rev-vdW-DF2 gives adsorbed H atom on H-precovered Ru(0001), precoverage 7.9 × 10¹⁴ cm⁻² (A = 1.02 nm²) a shortest bond from adsorbate H to surface Ru of 1.90 Å.